First-principles data

F-43m CdS(110) on I-42d ZnSnP2(110)
functional: r2SCAN+rVV10 with HSE06 band edges
remark: not checked against measurements
VBM of the film relative to the substrate: -1.00 eV
CBM of the film relative to the substrate: -0.61 eV

antimony trisulfide (100)/phosphorus(010) interface
functional: r2SCAN+rVV10 with HSE06 band edges
VBM of the film relative to the substrate: -1.22 eV
CBM of the film relative to the substrate: 0.17 eV